Task: estimate the HSE06 + SOC result for electrons in the conduction band of Li6N4W [P42/nmc].
Answer: Seebeck coefficient at 600 K (doping 1e+18 per cm³) -754 μV/K, Seebeck coefficient at 600 K (doping 1e+19 per cm³) -556 μV/K, Seebeck coefficient at 600 K (doping 1e+20 per cm³) -360 μV/K and Seebeck coefficient at 600 K (doping 1e+21 per cm³) -177 μV/K

Task: estimate the r²SCAN + SOC result for electrons in the conduction band of H2Na3NpO6 [Fdd2] (remark: The undoped crystal's own electrons and holes change the coefficient by 10 μV/K or more up to 10¹⁸ per cm³ at 600 K and up to 10²⁰ at 900 K, and the second set's often at heavier doping and lower temperature too. Those values, of which some even have their sign reversed, hang on the gap, and on giving electrons and holes the same relaxation time. r2SCAN usually makes a gap too narrow. HSE06 gives these bands a gap of 3.14 eV; The electrons are so heavy that they may hop rather than move in bands, which the calculation assumes).
Answer: Seebeck coefficient at 600 K (doping 1e+18 per cm³) -802 μV/K

Task: estimate the HSE06 + SOC result for holes in Lu2Hf2O7 [C2/m].
Answer: Seebeck coefficient at 600 K (doping 1e+18 per cm³) 753 μV/K, Seebeck coefficient at 600 K (doping 1e+19 per cm³) 555 μV/K, Seebeck coefficient at 600 K (doping 1e+20 per cm³) 359 μV/K and Seebeck coefficient at 600 K (doping 1e+21 per cm³) 182 μV/K

Task: estimate the HSE06 + SOC result for hole carriers in GaInO5Zn2 [P63/mmc].
Answer: Seebeck coefficient at 600 K (doping 1e+18 per cm³) 830 μV/K, Seebeck coefficient at 600 K (doping 1e+19 per cm³) 631 μV/K, Seebeck coefficient at 600 K (doping 1e+20 per cm³) 434 μV/K and Seebeck coefficient at 600 K (doping 1e+21 per cm³) 244 μV/K

Q: What does HSE06 + SOC give for electrons in FeRuTe4 [P2/m]?
A: The Seebeck coefficient at 600 K (doping 1e+18 per cm³) is -697 μV/K, the Seebeck coefficient at 600 K (doping 1e+19 per cm³) is -500 μV/K, the Seebeck coefficient at 600 K (doping 1e+20 per cm³) is -310 μV/K and the Seebeck coefficient at 600 K (doping 1e+21 per cm³) is -150 μV/K.

Task: estimate the HSE06 + SOC result for hole carriers in C2Na2Pd [P-3m1].
Answer: Seebeck coefficient at 600 K (doping 1e+18 per cm³) 787 μV/K, Seebeck coefficient at 600 K (doping 1e+19 per cm³) 589 μV/K, Seebeck coefficient at 600 K (doping 1e+20 per cm³) 393 μV/K and Seebeck coefficient at 600 K (doping 1e+21 per cm³) 214 μV/K

Task: estimate the r²SCAN + SOC result for hole carriers in Bi2MgSe4 [R-3m] (remark: The undoped crystal's own electrons and holes change the coefficient by 10 μV/K or more up to 10¹⁸ per cm³ at 600 K and up to 10¹⁹ at 900 K, and the second set's often at heavier doping and lower temperature too. Those values, of which some even have their sign reversed, hang on the gap, and on giving electrons and holes the same relaxation time. r2SCAN usually makes a gap too narrow. HSE06 gives these bands a gap of 0.51 eV).
Answer: Seebeck coefficient at 600 K (doping 1e+21 per cm³) 89 μV/K

Q: What does HSE06 + SOC give for hole carriers in Ruddlesden–Popper Ba3O7Sn2?
A: The Seebeck coefficient at 600 K (doping 1e+18 per cm³) is 808 μV/K, the Seebeck coefficient at 600 K (doping 1e+19 per cm³) is 610 μV/K, the Seebeck coefficient at 600 K (doping 1e+20 per cm³) is 412 μV/K and the Seebeck coefficient at 600 K (doping 1e+21 per cm³) is 216 μV/K.

Q: What does r²SCAN + SOC give for electrons in the conduction band of Bi2Ge2S5 [P-3m1] (remark: The undoped crystal's own electrons and holes change the coefficient by 10 μV/K or more up to 10¹⁹ per cm³ at 600 K and up to 10²⁰ at 900 K, and the second set's often at heavier doping and lower temperature too. Those values, of which some even have their sign reversed, hang on the gap, and on giving electrons and holes the same relaxation time. r2SCAN usually makes a gap too narrow. HSE06 gives these bands a gap of 0.62 eV)?
A: The Seebeck coefficient at 600 K (doping 1e+18 per cm³) is -39 μV/K.

Q: What does r²SCAN + SOC give for holes in AsTeSe3 [P21/m] (remark: The undoped crystal's own electrons and holes change the coefficient by 10 μV/K or more up to 10²¹ per cm³ at 300 K, up to 10²¹ at 600 K and up to 10²¹ at 900 K, and the second set's often at heavier doping and lower temperature too. Those values hang on the overlap, and on giving electrons and holes the same relaxation time. r2SCAN can close a real gap. HSE06 gives these bands no gap)?
A: The Seebeck coefficient at 600 K (doping 1e+18 per cm³) is 2 μV/K, the Seebeck coefficient at 600 K (doping 1e+19 per cm³) is 2 μV/K, the Seebeck coefficient at 600 K (doping 1e+20 per cm³) is 2 μV/K and the Seebeck coefficient at 600 K (doping 1e+21 per cm³) is 0 μV/K.

Q: What does HSE06 + SOC give for hole carriers in B3H8Na [Pmn21]?
A: The Seebeck coefficient at 600 K (doping 1e+18 per cm³) is 757 μV/K, the Seebeck coefficient at 600 K (doping 1e+19 per cm³) is 559 μV/K, the Seebeck coefficient at 600 K (doping 1e+20 per cm³) is 361 μV/K and the Seebeck coefficient at 600 K (doping 1e+21 per cm³) is 171 μV/K.

Q: What does HSE06 + SOC give for electrons in the conduction band of O8Sr6Ti [Fm-3m]?
A: The Seebeck coefficient at 600 K (doping 1e+18 per cm³) is -558 μV/K, the Seebeck coefficient at 600 K (doping 1e+19 per cm³) is -364 μV/K, the Seebeck coefficient at 600 K (doping 1e+20 per cm³) is -204 μV/K and the Seebeck coefficient at 600 K (doping 1e+21 per cm³) is -129 μV/K.

Task: estimate the r²SCAN + SOC result for electrons in SrCuSb [P63/mmc] (remark: The undoped crystal's own electrons and holes change the coefficient by 10 μV/K or more up to 10²⁰ per cm³ at 300 K, up to 10²⁰ at 600 K and up to 10²¹ at 900 K, and the second set's often at heavier doping and lower temperature too. Those values, of which some even have their sign reversed, hang on the overlap, and on giving electrons and holes the same relaxation time. r2SCAN can close a real gap. HSE06 gives these bands a gap of 0.23 eV).
Answer: Seebeck coefficient at 600 K (doping 1e+19 per cm³) -8 μV/K

Task: estimate the HSE06 + SOC result for electrons in InTeSe3 [P21/m].
Answer: Seebeck coefficient at 600 K (doping 1e+20 per cm³) 3 μV/K

Task: estimate the HSE06 + SOC result for hole carriers in Ge2N2Sr3 [P21/m].
Answer: Seebeck coefficient at 600 K (doping 1e+18 per cm³) -6 μV/K and Seebeck coefficient at 600 K (doping 1e+19 per cm³) -6 μV/K

Task: estimate the r²SCAN + SOC result for hole carriers in Bi2Te3-type In2Te3 (remark: The undoped crystal's own electrons and holes change the coefficient by 10 μV/K or more up to 10²¹ per cm³ at 300 K, up to 10²¹ at 600 K and up to 10²¹ at 900 K, and the second set's often at heavier doping and lower temperature too. Those values hang on the overlap, and on giving electrons and holes the same relaxation time. r2SCAN can close a real gap. HSE06 gives these bands no gap).
Answer: Seebeck coefficient at 600 K (doping 1e+21 per cm³) 5 μV/K

Q: What does r²SCAN + SOC give for electrons in the conduction band of Se2Y [P21/c] (remark: The undoped crystal's own electrons and holes change the coefficient by 10 μV/K or more up to 10¹⁸ per cm³ at 300 K, up to 10¹⁹ at 600 K and up to 10²⁰ at 900 K, and the second set's often at heavier doping and lower temperature too. Those values, of which some even have their sign reversed, hang on the gap, and on giving electrons and holes the same relaxation time. r2SCAN usually makes a gap too narrow. HSE06 gives these bands a gap of 0.54 eV)?
A: The Seebeck coefficient at 600 K (doping 1e+20 per cm³) is -107 μV/K.

Task: estimate the HSE06 + SOC result for hole carriers in AuS2Sb2 [P21/m].
Answer: Seebeck coefficient at 600 K (doping 1e+18 per cm³) 4 μV/K, Seebeck coefficient at 600 K (doping 1e+19 per cm³) 4 μV/K and Seebeck coefficient at 600 K (doping 1e+20 per cm³) 4 μV/K

Task: estimate the r²SCAN + SOC result for holes in Ba3Mg2Sb4 [C2/m] (remark: The undoped crystal's own electrons and holes change the coefficient by 10 μV/K or more up to 10²⁰ per cm³ at 300 K, up to 10²⁰ at 600 K and up to 10²⁰ at 900 K, and the second set's often at heavier doping and lower temperature too. Those values, of which some even have their sign reversed, hang on the overlap, and on giving electrons and holes the same relaxation time. r2SCAN can close a real gap. HSE06 gives these bands no gap).
Answer: Seebeck coefficient at 600 K (doping 1e+21 per cm³) 30 μV/K

Q: What does HSE06 + SOC give for holes in Cu2CdSnTe2S2 [Fmm2]?
A: The Seebeck coefficient at 600 K (doping 1e+18 per cm³) is 523 μV/K, the Seebeck coefficient at 600 K (doping 1e+19 per cm³) is 360 μV/K, the Seebeck coefficient at 600 K (doping 1e+20 per cm³) is 195 μV/K and the Seebeck coefficient at 600 K (doping 1e+21 per cm³) is 96 μV/K.

Task: estimate the HSE06 + SOC result for hole carriers in MgSe5Zn4 [P3m1].
Answer: Seebeck coefficient at 600 K (doping 1e+18 per cm³) 570 μV/K, Seebeck coefficient at 600 K (doping 1e+19 per cm³) 375 μV/K, Seebeck coefficient at 600 K (doping 1e+20 per cm³) 202 μV/K and Seebeck coefficient at 600 K (doping 1e+21 per cm³) 79 μV/K

Task: estimate the r²SCAN + SOC result for electrons in KAuCl4 [P21/c].
Answer: Seebeck coefficient at 600 K (doping 1e+21 per cm³) -95 μV/K

Task: estimate the HSE06 + SOC result for electrons in the conduction band of Bi2Ca2SSr2 [I4/mmm].
Answer: Seebeck coefficient at 600 K (doping 1e+18 per cm³) -457 μV/K, Seebeck coefficient at 600 K (doping 1e+19 per cm³) -264 μV/K and Seebeck coefficient at 600 K (doping 1e+20 per cm³) -107 μV/K

Q: What does HSE06 + SOC give for hole carriers in BiCa2GaO6 [P21/c]?
A: The Seebeck coefficient at 600 K (doping 1e+18 per cm³) is 851 μV/K, the Seebeck coefficient at 600 K (doping 1e+19 per cm³) is 653 μV/K, the Seebeck coefficient at 600 K (doping 1e+20 per cm³) is 454 μV/K and the Seebeck coefficient at 600 K (doping 1e+21 per cm³) is 258 μV/K.

Task: estimate the r²SCAN + SOC result for hole carriers in CaIn4Ir [Pmma] (remark: The undoped crystal's own electrons and holes change the coefficient by 10 μV/K or more up to 10²¹ per cm³ at 300 K, up to 10²¹ at 600 K and up to 10²¹ at 900 K, and the second set's often at heavier doping and lower temperature too. Those values hang on the overlap, and on giving electrons and holes the same relaxation time. HSE06 gives these bands no gap).
Answer: Seebeck coefficient at 600 K (doping 1e+18 per cm³) 3 μV/K, Seebeck coefficient at 600 K (doping 1e+19 per cm³) 3 μV/K, Seebeck coefficient at 600 K (doping 1e+20 per cm³) 3 μV/K and Seebeck coefficient at 600 K (doping 1e+21 per cm³) 0 μV/K

Task: estimate the r²SCAN + SOC result for electrons in the conduction band of PtTaTe5 [Cmcm] (remark: The undoped crystal's own electrons and holes change the coefficient by 10 μV/K or more up to 10²⁰ per cm³ at 300 K, up to 10²⁰ at 600 K and up to 10²¹ at 900 K, and the second set's often at heavier doping and lower temperature too. Those values, of which some even have their sign reversed, hang on the overlap, and on giving electrons and holes the same relaxation time. r2SCAN can close a real gap).
Answer: Seebeck coefficient at 600 K (doping 1e+18 per cm³) 6 μV/K, Seebeck coefficient at 600 K (doping 1e+19 per cm³) 6 μV/K, Seebeck coefficient at 600 K (doping 1e+20 per cm³) 6 μV/K and Seebeck coefficient at 600 K (doping 1e+21 per cm³) 8 μV/K

Task: estimate the r²SCAN + SOC result for holes in ScAl3C3 [P63/mmc] (remark: The undoped crystal's own electrons and holes change the coefficient by 10 μV/K or more up to 10¹⁹ per cm³ at 600 K and up to 10²⁰ at 900 K, and the second set's often at heavier doping and lower temperature too. Those values, of which some even have their sign reversed, hang on the gap, and on giving electrons and holes the same relaxation time. r2SCAN usually makes a gap too narrow. HSE06 gives these bands a gap of 0.74 eV).
Answer: Seebeck coefficient at 600 K (doping 1e+18 per cm³) 19 μV/K and Seebeck coefficient at 600 K (doping 1e+21 per cm³) 59 μV/K

Q: What does HSE06 + SOC give for hole carriers in Bi6GeSe10 [R-3m]?
A: The Seebeck coefficient at 600 K (doping 1e+18 per cm³) is 14 μV/K.

Q: What does HSE06 + SOC give for holes in Pb5Zr4TiO15 [Cm]?
A: The Seebeck coefficient at 600 K (doping 1e+18 per cm³) is 628 μV/K, the Seebeck coefficient at 600 K (doping 1e+19 per cm³) is 431 μV/K, the Seebeck coefficient at 600 K (doping 1e+20 per cm³) is 243 μV/K and the Seebeck coefficient at 600 K (doping 1e+21 per cm³) is 101 μV/K.

Task: estimate the HSE06 + SOC result for electrons in Na2MgPb [P63/mmc].
Answer: Seebeck coefficient at 600 K (doping 1e+19 per cm³) -9 μV/K

Q: What does HSE06 + SOC give for hole carriers in Al(OH)2Cl·2H2O [C2/c] (remark: The holes are so heavy that they may hop rather than move in bands, which the calculation assumes)?
A: The Seebeck coefficient at 600 K (doping 1e+18 per cm³) is 876 μV/K, the Seebeck coefficient at 600 K (doping 1e+19 per cm³) is 678 μV/K, the Seebeck coefficient at 600 K (doping 1e+20 per cm³) is 480 μV/K and the Seebeck coefficient at 600 K (doping 1e+21 per cm³) is 281 μV/K.

Q: What does HSE06 + SOC give for electrons in the conduction band of Bi3ScSe6 [P21/m]?
A: The Seebeck coefficient at 600 K (doping 1e+21 per cm³) is -12 μV/K.